At the r2SCAN+D3(BJ) level, the point defect P_Se in orthorhombic Ta3WS6Se2 in Imm2, No. 44 (substitution level 1/4) shows an electronic density of states near the Fermi level (within about 0.4 eV) of 0.458 states/eV per atom. At the rev-vdW-DF2 level, orthorhombic CPb3 in Pmmn, No. 59 shows an electronic density of states near the Fermi level (within about 0.4 eV) of 0.452 states/eV per atom.